{"formula": "Ti₅VN₃", "sg": "Cmmm", "case": "S_{N} (site 4 of 4), substitution level 1/12", "xc": "DFT-PBEsol", "substitution energy [eV]": 2.53}
{"formula": "Hf₆AgSb₂", "sg": "P6̄2m", "case": "(101̄0) facet, t_film = 20.0 Å", "xc": "DFT-HSE06", "remark": "doubtful: it includes the strain energy of another functional's geometry", "surface energy [J/m²]": 1.77}
{"formula": "CoNi3CuAl5", "sg": "P4mm", "case": "neutral Ni vacancy (site 2 of 3), 40-atom cell, from the pure elements", "xc": "SevenNet-0 (machine-learned potential)", "defect formation energy [eV]": 1.10}
{"formula": "AuInSn", "sg": "F4̄3m", "xc": "HSEsol+SOC", "density of states within about 0.2 eV of the Fermi level [states/eV per atom]": 0.313, "mean Fermi velocity [10⁵ m/s]": 11.49}
{"formula": "Co₂Pt₃Ni", "sg": "P3̄m1", "case": "(0001) facet, t_film = 12.9 Å", "xc": "r²SCAN+rVV10", "work function [eV]": 4.93}
{"formula": "Al₂Si₂S₃O₃", "sg": "P1", "xc": "DFT-r2SCAN", "hole mass (harmonic mean over directions) [m_e]": 1.256, "shear modulus (Hill average) [GPa]": 60.31, "Young's modulus (Hill average) [GPa]": 152.0, "Poisson's ratio (Hill average)": 0.260, "longitudinal speed of sound in a polycrystal [km/s]": 7.965, "transverse speed of sound in a polycrystal [km/s]": 4.534}
{"formula": "Hf2WSi2", "sg": "P4/mbm", "case": "(101) surface, 13.0 Å film", "xc": "optPBE-vdW", "work function [eV]": 4.01}
{"formula": "Ba₄AgIn", "sg": "P4/mmm", "xc": "DFT-HSE06", "density of states within about 0.2 eV of the Fermi level [states/eV per atom]": 1.026}
{"formula": "Co₃PdNi₂", "sg": "P4/mmm", "case": "(101) facet, t_film = 9.8 Å", "xc": "DFT-PBEsol", "mean distance to the nearest neighbour [Å]": 2.397, "distance between the film's outermost nuclei [Å]": 8.557, "shortest distance between two atoms [Å]": 2.290}
{"formula": "Cd₄S₃Se", "sg": "C2/m", "case": "(010) facet, t_film = 3.9 Å", "xc": "DFT (LDA)", "remark": "doubtful: it includes the strain energy of another functional's geometry", "surface energy [J/m²]": 0.59}
{"formula": "BeCd4SSe4", "sg": "R3m", "xc": "DFT-r2SCAN", "lattice constant a [Å]": 4.154, "lattice constant c [Å]": 51.74}
{"formula": "PdAg₃", "sg": "P6₃/mmc", "case": "(101̄1) facet, t_film = 10.1 Å", "xc": "r²SCAN+D3(BJ)", "work function [eV]": 4.39}
{"formula": "Al5As2Sb3", "sg": "Cm", "case": "Sn substituting for Sb (site 2 of 2), 1 in 9", "xc": "DFT-PBEsol", "remark": "doubtful", "net spin moment of the cell [μB]": 0.065, "largest spin moment on one atom [μB]": 0.006}
{"formula": "WMo₃Se₆Te₂", "sg": "P6̄m2", "case": "Xeᵢ⁰, 36-atom simulation cell", "xc": "DD-RSH-CAM", "calculated widest gap near the Fermi level [eV]": 0.613, "calculated gap between filled and empty levels [eV]": 0.613}
{"formula": "Mn₂CoAl", "sg": "F4̄3m", "case": "In_{Co}, substitution level 1/8", "xc": "mBEEF", "remark": "doubtful: it includes the strain energy of another functional's geometry", "substitution energy [eV]": 1.32}
{"formula": "Cd₄ZnS₅", "sg": "R3m", "case": "(112̄0) facet, t_film = 8.1 Å", "xc": "DFT-PBEsol", "calculated smallest direct gap [eV]": 1.765}
{"formula": "Cd2Hg2ZnS5", "sg": "Cm", "xc": "Stillinger-Weber (force field)", "shear modulus (Hill average) [GPa]": 28.61, "Young's modulus (Hill average) [GPa]": 74.95, "Poisson's ratio (Hill average)": 0.310, "longitudinal speed of sound in a polycrystal [km/s]": 4.184, "transverse speed of sound in a polycrystal [km/s]": 2.197, "elastic Debye temperature [K]": 254.1}
{"formula": "ZnSnSb2", "sg": "I-42d", "case": "V substituting for Sn, 10% V", "xc": "Hartree-Fock", "largest spin moment on one atom [μB]": 2.204}
{"formula": "TaRu", "case": "slab cut parallel to the (010) plane, about 10 Å thick, with cobalt in place of the outermost ruthenium", "xc": "DFT-PBEsol", "mean distance to the nearest neighbour [Å]": 2.573, "height between the outermost atoms [Å]": 8.881, "distance from a replaced site to the nearest atom of the rest of the film [Å]": 2.453}
{"formula": "scheelite-type calcium molybdate", "sg": "I4₁/a", "case": "Zn_{Mo}, substitution level 1/4", "xc": "DFT-r2SCAN", "net spin moment of the cell [μB]": 4}
{"formula": "Yb₂MnS₄ thiospinel", "case": "Yb_{Mn}⁰, 28-atom simulation cell", "xc": "PBEsol+SOC", "remark": "doubtful; 4f moments left out", "density of states within about 0.4 eV of the Fermi level [states/eV per atom]": 0.251, "net spin moment of the cell [μB]": 14.36, "largest spin moment on one atom [μB]": 3.994, "largest orbital moment on one atom, in size [μB]": 0.009}
{"formula": "In₂Ga₄PSb₅", "sg": "P3m1", "case": "Sn_{Sb} (site 2 of 5), 5% Sn substitution", "xc": "DFT-r2SCAN", "lattice constant a [Å]": 4.335, "lattice constant c [Å]": 21.68, "mean distance from the doped site to its 4 nearest neighbours [Å]": 2.611, "change in volume per atom [%]": -0.200}
{"formula": "MgTiO3", "sg": "P-1", "case": "(100) surface, 10.0 Å film", "xc": "sX-LDA", "electron affinity [eV]": 1.72}
{"formula": "ZnInSn", "sg": "F4̄3m", "case": "(110) facet, t_film = 18.6 Å", "xc": "DFT-HSE06", "work function [eV]": 4.10}